At the PBEsol on r²SCAN geometries level, Ti impurity in Hf (#194) (remark: the same calculation in r2SCAN missed its lab check on differences between solutes) shows an equilibrium activation energy for diffusion by the vacancy mechanism, relative to its most stable site of 3.33 eV.